LAK on r2SCAN geometries predicts that an In atom (with a share of the trapped electrons; neighbours O at 2.20, 2.29, 2.30, 2.37 and 2.38 Å; nearest metal Ga at 2.80 Å; 2.0 Å from the defect) at an O vacancy with one H 3.3 Å away (charge -1; as H on metal; the missing O was bonded to 2 Ga and 1 Zn; the metals nearest to the vacant site are Ga at 1.6 Å, In at 2.0 Å, Ga at 2.2 Å, Zn at 3.3 Å and In at 3.7 Å) in amorphous indium gallium zinc oxide with an atomic ratio of In:Ga:Zn = 10:1:1 (remark: such values missed their lab check, which had only other elements; a learned potential made the glass; it may ionize in a larger cell; metals trap two of the electrons, and in HSE06 such forms are almost never as stable as charge +1; includes a lasting rearrangement of the glass) has a ¹¹⁵In NQCC (C_Q) of -153 MHz and a quadrupole asymmetry parameter η of 0.68.

r²SCAN gives an In atom (bonded to 6 O; to 5 O without the defect; 2.84 Å from the defect) at an O vacancy (charge +2; the missing O was bonded to 3 Ga; nearest metals Ga at 1.9 Å, Ga at 2.2 Å, Ga at 2.6 Å, In at 2.8 Å and Ga at 3.1 Å) in amorphous In-Ga oxide (In:Ga = 1:2) (remark: such values missed their lab check, which had only other elements; a learned potential made the glass; includes a lasting rearrangement of the glass) a ¹¹⁵In NQCC (C_Q) of 141 MHz and a quadrupole asymmetry parameter η of 0.54.

LAK on r2SCAN geometries gives an In atom (bonded to 5 O; to 6 O without the defect; 2.52 Å from the defect) at an O vacancy holding two H (charge +2; as one H on metal and a hydroxyl; the missing O was bonded to 4 In; nearest metals In at 2.1 Å, In at 2.2 Å, In at 2.5 Å, In at 2.6 Å and Ga at 3.6 Å) in amorphous In-Ga-O with In:Ga = 2:1 (remark: such values missed their lab check, which had only other elements; a learned potential made the glass) a ¹¹⁵In NQCC (C_Q) of 349 MHz.

HSE06 on r2SCAN geometries gives an In atom (bonded to 6 O; to 5 O without the defect; 2.67 Å from the defect) at interstitial H (charge +1; as a hydroxyl; nearest metals Ga at 2.5 Å, In at 2.7 Å, In at 2.7 Å, Ga at 2.8 Å and In at 3.1 Å) in amorphous In-Ga oxide (In:Ga = 1:1) (remark: such values missed their lab check, which had only other elements; a learned potential made the glass) a ¹¹⁵In NQCC (C_Q) of 317 MHz.

HSE06 on r2SCAN geometries gives an In atom (with a share of the trapped electrons; neighbours O at 2.08, 2.08 and 2.15 Å; nearest metal In at 2.97 Å; 2.36 Å from the defect) at an O vacancy holding one H (charge -1; as H on metal; the missing O was bonded to 4 In; nearest metals In at 1.7 Å, In at 2.4 Å, In at 2.4 Å, In at 2.8 Å and Zn at 3.4 Å) in amorphous In-Zn-O with In:Zn = 5:1 (remark: such values missed their lab check, which had only other elements; a learned potential made the glass; metals trap two of the electrons, and in HSE06 such forms are almost never as stable as charge +1) a ¹¹⁵In NQCC (C_Q) of 175 MHz and a quadrupole asymmetry parameter η of 0.52.

r²SCAN gives an In atom (bonded to 5 O at 2.06 to 2.29 Å) in amorphous In-Zn-O with In:Zn = 1:2 (quenched, defect-free, sample ID 4) (remark: such values missed their lab check, which had only other elements; a learned potential made the glass) a ¹¹⁵In NQCC (C_Q) of -74 MHz and a quadrupole asymmetry parameter η of 0.73.

LAK on r2SCAN geometries predicts that an In atom (with a share of the trapped electrons; neighbours O at 2.13, 2.14, 2.37 and 2.54 Å; nearest metal In at 2.88 Å; 3.0 Å from the defect) at interstitial H (charge -1; as a hydroxyl; nearest metals Zn at 2.4 Å, Zn at 2.6 Å, Ga at 2.7 Å, In at 2.7 Å and In at 3.0 Å) in amorphous indium gallium zinc oxide with an atomic ratio of In:Ga:Zn = 3:2:1 (remark: such values missed their lab check, which had only other elements; a learned potential made the glass; metals trap two of the electrons, and in HSE06 such forms are almost never as stable as charge +1; includes a lasting rearrangement of the glass) has a ¹¹⁵In NQCC (C_Q) of 454 MHz and a quadrupole asymmetry parameter η of 0.65.

r²SCAN predicts that an In atom (bonded to 5 O and 1 H; to 5 O without the defect; 1.78 Å from the defect) at an O vacancy holding one H (charge +1; as H on metal; the missing O was bonded to 3 In and 1 Zn; nearest metals In at 1.8 Å, Zn at 2.0 Å, In at 2.2 Å, Ga at 3.5 Å and Zn at 3.7 Å) in amorphous In-Ga-Zn oxide (In:Ga:Zn = 2:1:2) (remark: such values missed their lab check, which had only other elements; a learned potential made the glass; includes a lasting rearrangement of the glass) has a ¹¹⁵In NQCC (C_Q) of -170 MHz and a quadrupole asymmetry parameter η of 0.84.